Computed values

unpassivated, adsorbate-free Si(001) surface, 2×1, reaction GeH3C4H9(g) → GeH2C4H9* + H* (dissociative adsorption) at the two atoms of one dimer (bare Si and bare Si), 2.36 nm² cell / RPBE//r2SCAN+rVV10 (remark: not checked against measurements) / adsorption energy before reaction (negative if bound) 0.00 eV / reaction energy (from the separated reactants to the product) -1.62 eV
β-Si3N4(0001) with a NH2 coverage of 6.0 nm⁻² and a NH coverage of 6.0 nm⁻², etch step (*N)Si(OH)3 + HCOOH(g) → *NH + Si(OCHO)(OH)3(g) (HCOOH breaking the last Si-N back bond; once the site has reacted with 2 H2O), 1.50 nm² cell / rev-vdW-DF2//r2SCAN+rVV10 (remark: not checked against measurements) / adsorption energy before reaction (negative if bound) -0.86 eV / reaction energy (from the separated reactants to the separated products) 0.01 eV / reaction energy (from the separated reactants to the adsorbed products, before desorption) -1.13 eV / desorption energy of the gaseous product 1.14 eV
hydroxylated α-quartz SiO2(0001) with 9.7 geminal silanols per nm², etch step (*O)SiF3 + HF(g) → *OH + SiF4(g) (HF breaking the last Si-O back bond; once the site has reacted with 1 HF), 1.44 nm² cell / HSE06-D3(BJ)//r2SCAN+rVV10 (remark: not checked against measurements) / adsorption energy before reaction (negative if bound) -0.48 eV / reaction energy (from the separated reactants to the separated products) -0.24 eV / reaction energy (from the separated reactants to the adsorbed products, before desorption) -0.47 eV / desorption energy of the gaseous product 0.23 eV
hydrogen-covered Si0.5Ge0.5 (001) surface with 2×1 periodicity, apart from the reaction site, with in-plane lattice constrained to silicon (ε = −2.0%), reaction SiH2Cl2(g) → SiH2Cl* + Cl* (dissociative adsorption; SiH2Cl goes to the Ge atom and Cl to the Si atom) at the two atoms of one dimer (bare Si and bare Ge), 2.36 nm² cell / r2SCAN+rVV10 (remark: not checked against measurements; one random arrangement of the alloy) / adsorption energy before reaction (negative if bound) -0.40 eV / reaction energy (from the separated reactants to the product) -2.10 eV
clean Ge(001)-2×1, reaction C2H2(g) → C2H2* (addition to dangling bonds; one C atom bonds to each site) at neighbouring atoms of two dimers in one row (bare Ge and bare Ge), 2.56 nm² cell / HSE06-D3(BJ)//r2SCAN+rVV10 (remark: not checked against measurements) / adsorption energy before reaction (negative if bound) -0.55 eV / reaction energy (from the separated reactants to the product) -0.16 eV
otherwise H-covered AlN(0001), reaction H2(g) + C2H5* → H* + C2H6(g) (exchange with a surface group; the molecule's H atom bonds to the surface group's C atom, and the rest of the molecule stays on the surface) at a surface Al atom, H on three top atoms in four, a neighbouring Al bears H, 1.00 nm² cell / ωB97M-V//r2SCAN+rVV10 (remark: not checked against measurements) / adsorption energy before reaction (negative if bound) -0.40 eV / reaction energy (from the separated reactants to the separated products) 0.18 eV / reaction energy (from the separated reactants to the adsorbed products, before desorption) -0.15 eV / desorption energy of the gaseous product 0.32 eV
amorphous HfO2 with 6.7 F/nm², ligand transfer F* + AlH(CH3)2 → H* + AlF(CH3)2, which hands H to a top Hf atom (originally bonded to 5 F and 1 O), 1.19 nm² cell / RPBE//r2SCAN+rVV10 (remark: not checked against measurements; one patch of a glass that a learned potential made; the surface is metastable, as it has a lower form) / adsorption energy before reaction (negative if bound) -1.03 eV / reaction energy (from the separated reactants to the separated products) 0.25 eV / reaction energy (from the separated reactants to the adsorbed products, before desorption) -0.44 eV / desorption energy of the gaseous product 0.69 eV
clean Ir(111) surface, etch step CH3F(g) → CH3 (on 1 Ir) + F (on 1 Ir) (CH3F breaking its C-F bond), 1.02 nm² cell / RPBE//r2SCAN+rVV10 (remark: not checked against measurements) / adsorption energy before reaction (negative if bound) 0.23 eV / reaction energy (from the separated reactants to the product) 0.11 eV
H-covered GaP(001)-2×2, reaction In(CH3)3(g) + H* → In(CH3)2* + CH4(g) (exchange with a surface group; the molecule's C atom bonds to the surface group's H atom, and the rest of the molecule stays on the surface) at a surface P atom, one H on each dimer, 1.18 nm² cell / rev-vdW-DF2//r2SCAN+rVV10 (remark: not checked against measurements) / adsorption energy before reaction (negative if bound) -0.83 eV / reaction energy (from the separated reactants to the separated products) -1.54 eV / reaction energy (from the separated reactants to the adsorbed products, before desorption) -1.72 eV / desorption energy of the gaseous product 0.18 eV
stepped 4H-SiC(000-1) surface with bilayer steps, H-terminated except at the reaction site, reaction SiH2(g) → SiH2* (addition to dangling bonds; the Si atom bridges the two sites) at two neighbouring atoms of a step's edge (bare Si and bare Si), 2.62 nm² cell / ωB97M-V//r2SCAN+rVV10 (remark: not checked against measurements; a structure isn't fully relaxed; its electronic state is in doubt; one of the step's bonds has already formed) / adsorption energy before reaction (negative if bound) -2.53 eV